We ran r2SCAN on La2MoO6 (I4_1/acd) and found that its magnetization M is 0.0 μB per atom.

When Nb2CP MAX phase is calculated with r2SCAN+rVV10, the magnetization M is 0.0 μB per atom.

When Ca2BiH2 (I4/mmm) is calculated with PBEsol, the magnetization M is 0.0 μB per atom.

When Ca3Zn2As2H4 (R-3m) is calculated with r2SCAN, the magnetization M is 0.0 μB per atom.